DFT results

r²SCAN+SOC run on BaZn2Al (11-20) surface [R-3m, no. 166], film thickness 6.6 Å finished: average DOS within approximately ±0.2 eV of the Fermi level = 0.492 states/eV per atom
r²SCAN+D3(BJ) run on V3Cu (010) surface [Cmmm, no. 65], film thickness 3.9 Å finished: average DOS within approximately ±0.2 eV of the Fermi level = 1.147 states/eV per atom
DFT-PBEsol run on CaTi2N3 (100) surface [Immm, no. 71], film thickness 9.9 Å finished: average DOS within approximately ±0.2 eV of the Fermi level = 0.424 states/eV per atom
r²SCAN+SOC run on YAuIn (10-10) surface [P-62m, no. 189], film thickness 6.6 Å (remark: doubtful) finished: average DOS within approximately ±0.2 eV of the Fermi level = 1.037 states/eV per atom
r²SCAN+D3(BJ) run on HfTiTe4 [P2/m], sheet, 1 layer (remark: doubtful) finished: average DOS within approximately ±0.2 eV of the Fermi level = 0.279 states/eV per atom
DFT-r2SCAN run on SrAg2In5 [Immm, no. 71] finished: average DOS within approximately ±0.2 eV of the Fermi level = 0.304 states/eV per atom
DFT-PBEsol run on D019 WIr3 (10-10) surface, film thickness 14.3 Å (remark: doubtful) finished: average DOS within approximately ±0.2 eV of the Fermi level = 0.719 states/eV per atom
r²SCAN+rVV10 run on La3IrNi2Sn3 (10-10) surface [P-62m, no. 189], film thickness 12.8 Å finished: average DOS within approximately ±0.2 eV of the Fermi level = 0.475 states/eV per atom
DFT-r2SCAN run on SrCuIn3 [I4mm], (100) surface, 9.0 Å film (remark: doubtful) finished: average DOS within approximately ±0.2 eV of the Fermi level = 0.485 states/eV per atom
DFT-PBEsol run on DyS (dysprosium monosulfide) [Fm-3m, no. 225], (110) slab, film thickness 3.9 Å (remark: not the ground state) finished: average DOS within approximately ±0.2 eV of the Fermi level = 3.253 states/eV per atom, spin polarisation of the electronic states near the Fermi level = -86.49 %, maximum atom-resolved spin moment = 4.434 μ_B
DFT-r2SCAN run on Rh3Cu [I4/mmm, no. 139] finished: average DOS within approximately ±0.2 eV of the Fermi level = 1.427 states/eV per atom
HSE06+D3(BJ) run on MnTa2S6 [C2/m, no. 12] finished: average DOS within approximately ±0.2 eV of the Fermi level = 0.134 states/eV per atom, spin polarisation of the electronic states near the Fermi level = -71.05 %, maximum atom-resolved spin moment = 2.107 μ_B
DFT-HSE06 run on Nb4AlSiC2 [P-6m2, no. 187] finished: average DOS within approximately ±0.2 eV of the Fermi level = 0.258 states/eV per atom
DFT-r2SCAN run on Sr2Pt2Pd2P3 (100) surface [I-4m2, no. 119], film thickness 8.3 Å finished: average DOS within approximately ±0.2 eV of the Fermi level = 0.422 states/eV per atom
SOGGA run on SrAgCu2Sb2 (10-10) surface [P-3m1, no. 164], film thickness 15.2 Å finished: average DOS within approximately ±0.2 eV of the Fermi level = 0.443 states/eV per atom
MS-PBEl run on NbSn [Cmcm], (001) surface, 4.4 Å film finished: average DOS within approximately ±0.2 eV of the Fermi level = 0.985 states/eV per atom
DFT-PBEsol run on marcasite-type platinum dibismuthide (100) surface, film thickness 11.2 Å finished: average DOS within approximately ±0.2 eV of the Fermi level = 0.410 states/eV per atom
DFT-r2SCAN run on Ca2Pd4InSn [P-3m1, no. 164] finished: average DOS within approximately ±0.2 eV of the Fermi level = 0.449 states/eV per atom
DFT-r2SCAN run on TaSnPt2Se8 [Pm], sheet, 1 layer finished: average DOS within approximately ±0.2 eV of the Fermi level = 0.292 states/eV per atom
optB88-vdW run on CoV (110) surface [Pm-3m, no. 221], film thickness 6.1 Å finished: average DOS within approximately ±0.2 eV of the Fermi level = 1.376 states/eV per atom, spin polarisation of the electronic states near the Fermi level = 25.31 %, maximum atom-resolved spin moment = 1.004 μ_B
DFT-PBEsol run on U2Ni2In [P4/mbm], (100) surface, 11.2 Å film (remark: doubtful) finished: average DOS within approximately ±0.2 eV of the Fermi level = 2.248 states/eV per atom, spin polarisation of the electronic states near the Fermi level = 32.04 %, maximum atom-resolved spin moment = 2.095 μ_B
MS-PBEl run on Mg6Ga2N (111) surface [Fm-3m, no. 225], film thickness 9.9 Å finished: average DOS within approximately ±0.2 eV of the Fermi level = 0.480 states/eV per atom
DFT-r2SCAN run on MgNi5, (010) film, about 11 Å thick, with Au for the outermost Ni finished: average DOS within approximately ±0.2 eV of the Fermi level = 0.684 states/eV per atom, spin polarisation of the electronic states near the Fermi level = -50.90 %, maximum atom-resolved spin moment = 0.639 μ_B
DFT-r2SCAN run on MoPd8 (110) surface [I4/mmm, no. 139], film thickness 11.6 Å finished: average DOS within approximately ±0.2 eV of the Fermi level = 0.880 states/eV per atom
vdW-DF3-opt2 run on Pd2Ni3GeSi3 (010) surface [Amm2, no. 38], film thickness 16.1 Å finished: average DOS within approximately ±0.2 eV of the Fermi level = 0.488 states/eV per atom
WC run on Hf2ZrNi (110) surface [P4/mmm, no. 123], film thickness 11.2 Å finished: average DOS within approximately ±0.2 eV of the Fermi level = 0.958 states/eV per atom
r²SCAN+rVV10 run on CrRu2 (100) surface [Pnma, no. 62], film thickness 5.1 Å finished: average DOS within approximately ±0.2 eV of the Fermi level = 1.101 states/eV per atom
DFT-PBEsol run on VRh8, film, in (100) orientation,, ~8 Å thick ({110} of the parent cubic lattice), outermost Rh replaced by Co (remark: doubtful) finished: average DOS within approximately ±0.2 eV of the Fermi level = 1.501 states/eV per atom, spin polarisation of the electronic states near the Fermi level = -32.56 %, maximum atom-resolved spin moment = 1.969 μ_B
DFT-r2SCAN run on FeAu4, (101) film, about 8 Å thick ({551} on the underlying cubic axes), with Hg for the outermost Au finished: average DOS within approximately ±0.2 eV of the Fermi level = 0.452 states/eV per atom, spin polarisation of the electronic states near the Fermi level = -33.19 %, maximum atom-resolved spin moment = 3.189 μ_B
r²SCAN+SOC run on Y4PdZn2Al (10-10) surface [R-3m, no. 166], film thickness 5.7 Å finished: average DOS within approximately ±0.2 eV of the Fermi level = 0.690 states/eV per atom
DFT-HSE06 run on Zr3Ag5 (110) surface [P4/mmm, no. 123], film thickness 11.8 Å finished: average DOS within approximately ±0.2 eV of the Fermi level = 0.492 states/eV per atom
vdW-DF3-opt1 run on Ti4AgAl5 [P4/mmm] finished: average DOS within approximately ±0.2 eV of the Fermi level = 0.744 states/eV per atom